formula & symmetry & case & method & remark & result \\
\hline
single As adatom on clean InAs(110) & - & - & r2SCAN+rVV10 & - & shortest adatom–As bond length at the global-minimum site 2.43 Å; Δz from the clean surface's topmost atom, at the most stable binding site 1.04 Å; atoms-in-molecules (AIM) charge at the lowest-energy site -0.27 e; absolute Hirshfeld spin moment of the adatom at its most stable site 0.63 μ_B \\
reaction Ni(CO)4* → Ni(CO)3* + CO* on Al/Ni-terminated NiAl(110) precovered with 5.3 CH3 per nm² & - & cell cross-section 0.94 nm^2 & harmonic transition-state theory on rev-vdW-DF2 & this method missed its lab check on clean surfaces' barriers; the layer rearranges into a lower form than its reference; counts from the reactant's rearranged layer; the top may be too high, as its layer is in a higher form than the reactant's; may be too fast, as any rise to the separated fragments isn't counted & log10(k$_{f}$/s⁻¹) at 200 °C 9.2; log10(k$_{f}$/s⁻¹) at 300 °C 9.3; log10(k$_{f}$/s⁻¹) at 400 °C 9.5 \\
the reaction CHCHCHCHCH* → CHCHCH* + C2H2* on Ni/Si-terminated NiSi(111) & - & - & optB88-vdW//rev-vdW-DF2 & the same calculation in rev-vdW-DF2 missed its lab check & activation energy from the adsorbed reactant 0.87 eV \\
InMe3 adsorbed on amorphous SiO2 with 4.1 Si-CH3 per nm² & - & coverage 0.69 per nm², reacted: split into InC2H6 (on O) and CH3 (on Si), 1 In-C bond opened & ωB97M-V//r2SCAN+rVV10 & not checked against measurements; one small patch, and a learned potential made the glass; other products may be lower & energy of reactive adsorption from the gas phase, negative for exothermic adsorption -1.62 eV \\
a free-standing (-101) film of 8 cation layers cut from monoclinic (P21/c) HfO2 & - & with 1 × (O added as a peroxide) on each face per 35 Å² cell & r2SCAN+rVV10 & not checked against measurements & effective CN in cation plane 1, numbered from the surface inward and averaged over both faces 5.6; effective CN in cation plane 2, numbered from the surface inward and averaged over both faces 6.8; effective CN in cation plane 3, numbered from the surface inward and averaged over both faces 6.7; effective CN in cation plane 4, numbered from the surface inward and averaged over both faces 6.8 \\
gas-phase reaction Pd(PF3)2 → Pd(PF3) + PF3 & - & - & a collision-limit estimate on CCSD(T)//PBE0-D3(BJ) & not checked against measurements & log10 of the upper limit to the high-pressure-limit rate constant (s⁻¹) at 200 °C 3.8; log10 of the upper limit to the high-pressure-limit rate constant (s⁻¹) at 300 °C 6.2; log10 of the upper limit to the high-pressure-limit rate constant (s⁻¹) at 400 °C 7.9 \\
gas-phase dissociative ionization e⁻ + AlCl(SMe) → Al(SMe)⁺ + Cl + 2 e⁻ & - & - & CCSD(T)//ωB97X-D3(BJ) & not checked against measurements & thermodynamic energy threshold E$_{thr}$ at 0 K 11.59 eV \\
InGaZnO$_{4}$ (amorphous) & - & O atom (neighbours Ga at 1.95 Å (which has 5 O), Zn at 2.06 Å (4 O), In at 2.12 Å (5 O), In at 2.29 Å (5 O); 1.58 Å from the defect) at an O vacancy (charge +2; the missing O was bonded to 1 In, 1 Ga and 2 Zn; nearest metals Ga at 2.0 Å, Zn at 2.1 Å, Zn at 2.2 Å, In at 2.4 Å and Ga at 3.5 Å), broadening = 1 eV, energy calibrated to expt. ZnO peak & r2SCAN with a full core hole & such values missed their lab check; a learned potential made the glass & rising-edge energy at 0.25 Mb in the O K-edge absorption spectrum 531.94 eV; centroid energy of the O K-edge absorption spectrum between 528 and 548 eV 538.57 eV; O K-edge XAS peak position (1st of 5 peaks) 533.4 eV; energy position of oxygen K-edge XANES peak 2 of 5 536.1 eV; O K-edge absorption peak energy (3rd of 5 peaks) 538.7 eV; E$_{peak}$ (O K-edge XAS, peak 4 of 5) 541.7 eV \\
the gas-phase dissociation Ti(CH2SiMe3)Cl3 → Ti(CH2SiMe3)Cl2 + Cl & - & - & PBE0-D3(BJ)//ωB97X-D3(BJ) & not checked against measurements & dissociation energy at 0 K 4.18 eV \\
Si(111)(2×2) + 2.6 H/nm², adsorbed on the bare adatom–rest-atom surface & - & reaction H(g) → H(surface), 1.53 nm^2 surface supercell & HSE06//r2SCAN+rVV10 & r2SCAN+rVV10 missed its lab check on metals; a rebuilt layer, which a real surface needn't reach & average ΔE of reaction over the coverage range from zero to the present coverage -3.39 eV \\
Mn-doped tetragonal (P42/nmc) ZrO$_{2}$ with Mn on 3.12% of cation sites and compensating vacancies on 1.56% of O sites & - & stress-free, Zr$_{31}$MnO$_{63}$ SQS supercell, one configuration & r2SCAN+rVV10 & - & mass density 6.025 g/cm³; effective IR-active phonon frequency 211 cm^-1 \\
pristine Ru(0001) & - & tetrakis(tert-butoxo)hafnium adsorbed on a full inhibitor layer of aniline (bound by aniline → C6H6N* + ½ H2; 1.9 per nm²), less one molecule per cell,, simulation cell cross-section 1.57 nm² & transition-state theory on rev-vdW-DF2//r2SCAN+rVV10 & not checked against measurements; with estimated vibrations & Arrhenius E$_{a}$ for molecular desorption at 250 °C 1.16 eV; log10 of the molecular desorption rate constant in s⁻¹ at 150 °C 8.3; log10 of the molecular desorption rate constant in s⁻¹ at 250 °C 11.0; log10 of the molecular desorption rate constant in s⁻¹ at 350 °C 12.7 \\
amorphous In-Ga-Zn-O (In:Ga:Zn = 3:1:2) & - & O atom (bonded to 3 In and 1 Zn at 2.11 to 2.56 Å), pristine structure from quench run 4 & LAK on r2SCAN geometries & such values missed their lab check; a learned potential made the glass & NQCC C_Q for ¹⁷O 3.60 MHz \\
bare Rh(111) surface & - & O atom (in C4MoO4; bonded to C; O-C 1.14 Å; one of 2 alike) of reacted Mo(CO)6 (split into C4MoO4 (on Rh) and 2 × CO (on Rh)), θ = 1.01 nm⁻² & r2SCAN+rVV10 & other products may be lower & height h above the top non-H atom of the adsorbate-free slab 4.1 Å \\
bare Mo(110) surface & - & surface Mo atom (bonded to 2 H and 10 Mo, and to P of the adsorbate; 0.1 Å above the adsorbate-free surface's top heavy atom) beside intact adsorbed PH3, θ = 0.89 nm⁻² & RPBE ΔSCF on r2SCAN+rVV10 geometries & its lab check passed, but had no case like this; at best metastable, as a reacted form is lower & Mo 3d5/2 core-level binding energy relative to E$_{F}$ (calibrated against one experimental peak) 227.70 eV; Mo 3d5/2 binding energy shift relative to the substrate peak -0.20 eV \\
Fe in place of Ga at the 180° domain wall on (10-10) in wurtzite GaN & - & the zigzag inversion boundary IDB*, charge 0, one defect per 99 Å² of wall & r2SCAN+rVV10 & - & shortest Fe bond length at the most stable site at the domain wall 1.95 Å; Bader charge on Fe at the lowest-energy domain-wall site 1.53 e; magnetic moment of Fe (at its best place at the wall) 3.89 μB; smallest Fe bond length, lower-energy domain 1.96 Å; Bader atomic charge of Fe in the domain where it is most stable 1.54 e; magnetic moment of Fe (in its preferred domain) 3.90 μB \\
gaseous VI⁻ & - & anion of: vanadium monoiodide & ωB97M-V//ωB97X-D3(BJ) & a ground state's spin is unsure & multiplicity of the electronic ground state 4 \\
coincidence interface of Mo(110) with O-terminated α-quartz SiO2(0001) & - & 17:6 coincidence cell, rotation angle 4.7°, SiO$_{2}$ strained by -0.9% and -4.3% & DFT (PBEsol) & the same calculation in r2SCAN missed its lab check; an idealized interface; the partner is strained, as a thick film wouldn't be; the partner has distorted; the bare oxygen-rich face may have a lower form & work of adhesion (W$_{adh}$) 5.83 J m-2; interfacial work of separation, each face keeping its own interfacial atoms 5.93 J m-2 \\
the gas-phase ligand exchange MoO2Br2 + Al(CH3)2Cl → MoO2BrCl + Al(CH3)2Br & - & - & ωB97X-D3(BJ) & - & S(products) − S(reactants) at 298 K and 1 bar 6.1 J/(mol K); change in zero-point energy on reaction 0.3 kJ mol⁻¹ \\
HfO$_{2}$ (Pca2₁) doped with Ti at 6.25% of the cation sublattice & - & zero external stress, one special quasi-random Hf$_{30}$Ti$_{2}$O$_{64}$ cell, domain-wall-free switching with interchange of the spacer and polar layers & DFT-LDA & the same calculation in r2SCAN+rVV10 missed its lab check; real films switch at far lower fields & intrinsic coercive field for forward switching, from the steepest slope of the energy path 18.2 MV/cm; intrinsic coercive field for backward switching, from the steepest slope of the energy path 18.2 MV/cm \\
amorphous In-Zn oxide (In:Zn = 1:3) & - & O atom (bonded to 1 In and 3 Zn; 2.75 Å from the defect) at an O vacancy holding one H (charge +1; as H on metal; the missing O was bonded to 1 In and 3 Zn; nearest metals In at 1.9 Å, Zn at 2.0 Å, Zn at 2.0 Å, Zn at 2.3 Å and Zn at 3.4 Å) & LAK on r2SCAN geometries & such values missed their lab check; a learned potential made the glass; includes a lasting rearrangement of the glass & NQCC C_Q for ¹⁷O 3.86 MHz \\
Si(001)-(2×1):H surface, apart from the reacting sites & - & reaction B2H6(g) → BH3* + BH3(g) (dissociative adsorption; one BH3 stays on the Si atom) at the two atoms of one dimer (bare Si and bare As), periodic surface cell, 2.36 nm² & RPBE//r2SCAN+rVV10 & not checked against measurements & pre-reaction adsorption energy, negative when bound 0.11 eV; ΔE$_{rxn}$ from the separated reactants to the separated products 1.27 eV \\
pristine W(110) & - & reaction MoOCl4 → MoOCl3* + Cl* at a full inhibitor layer of butanethiol (bound by BuSH → C4H9* + S* + ½ H2; 2.7 per nm²), simulation cell cross-section 1.48 nm² & r2SCAN+rVV10 & not checked against measurements; the inhibitors move aside, over an unknown barrier & reaction energy from the separated reactants to the adsorbed products -3.05 eV \\
zinc-blende InP & F$\bar{4}$3m & O incorporated on the P sublattice, μ$_{tot}$(q = +1) = 0 μB, μ$_{tot}$(q = 0) = 1 μB & DD-r2SCAN & such values missed their lab check & emission FWHM at 0 K for electron capture in charge state +1 0.13 eV; emission linewidth at 0 K for hole capture by the 0 charge state 0.13 eV \\